Computed values

FeB-type titanium monosilicide (space group Pnma) (+0.5% biaxial strain in the (001) plane) was studied in PBEsol, where its density of states within about 0.2 eV of the Fermi level equals 0.299 states/eV per atom, its energy relative to the unstrained cell equals 0.740 meV/atom and its mean in-plane stress, positive in tension equals 1.648 GPa.
AlZr4C2As (space group P-6m2) (on the lattice of Zr4SnC2As) was studied in r2SCAN+SOC, where its density of states within about 0.2 eV of the Fermi level equals 0.437 states/eV per atom.
NbTiY2Ge2 (space group P-4m2) (on the lattice of Sc2TiNbGe2) was studied in WC, where its density of states within about 0.2 eV of the Fermi level equals 0.930 states/eV per atom and its largest spin moment on one atom equals 0.001 μB.
PdCaN (space group P42/mmc) was studied in PBEsol, where its density of states within about 0.2 eV of the Fermi level equals 0.430 states/eV per atom, its Drude plasma energy (mean over directions) equals 4.352 eV, its Drude plasma energy (in the basal plane) equals 5.266 eV, its resistivity times mean free path, ρλ (mean over directions) equals 14.09 10⁻¹⁶ Ω m² and its resistivity times mean free path, ρλ (in the basal plane) equals 9.578 10⁻¹⁶ Ω m².
Within optB88-vdW, AuCaAs (space group P-6m2) (+3% uniaxial strain along [1-100]) is found to have a density of states within about 0.2 eV of the Fermi level of 0.270 states/eV per atom, a mean Fermi velocity of 3.994 10⁵ m/s, an energy relative to the unstrained cell of 4.217 meV/atom and a uniaxial stress, positive in tension of 1.881 GPa.
Within r2SCAN, SiGe (space group R3) (at 7.5 GPa) is found to have a density of states within about 0.2 eV of the Fermi level of 0.103 states/eV per atom.
Within SOGGA, AlB2-type zirconium diboride (space group P6/mmm) (+6.75% shear strain between [11-20] and [1-100]) is found to have a density of states within about 0.2 eV of the Fermi level of 0.099 states/eV per atom, an energy relative to the unstrained cell of 38.98 meV/atom and a shear stress of 18.21 GPa.
Within vdW-DF3-opt1, Hf3Ti (space group P4/mmm) is found to have a density of states within about 0.2 eV of the Fermi level of 1.670 states/eV per atom and a mean Fermi velocity of 3.143 10⁵ m/s.
Within r2SCAN, Nb4Ni (space group Fmmm) (at 12 GPa) is found to have a density of states within about 0.2 eV of the Fermi level of 0.890 states/eV per atom.
Sn2HfTe6 (space group P-3m1) (+2% biaxial strain in the (0001) plane) was studied in r2SCAN+D3(BJ), where its density of states within about 0.2 eV of the Fermi level equals 0.228 states/eV per atom, its energy relative to the unstrained cell equals 5.799 meV/atom and its mean in-plane stress, positive in tension equals 1.444 GPa.
Within HSE06, RhW2C (space group P63/mmc) is found to have a density of states within about 0.2 eV of the Fermi level of 0.432 states/eV per atom.
MnIrCaSi2 (space group I-4m2) was studied in vdW-DF-cx, where its density of states within about 0.2 eV of the Fermi level equals 0.484 states/eV per atom, its spin polarisation near the Fermi level equals -34.00 % and its largest spin moment on one atom equals 2.478 μB.
LaAgZn2Al (space group Imm2) was studied in vdW-DF3-opt2, where its density of states within about 0.2 eV of the Fermi level equals 0.685 states/eV per atom.
Within r2SCAN+SOC, Bi2AgLa (space group P4/nmm) is found to have a density of states within about 0.2 eV of the Fermi level of 0.269 states/eV per atom.
Within LDA, ScMg3S4 (space group Cmmm) is found to have a density of states within about 0.2 eV of the Fermi level of 0.361 states/eV per atom.
In3Ir2 (space group P-3m1) was studied in MS-PBEl, where its density of states within about 0.2 eV of the Fermi level equals 0.588 states/eV per atom.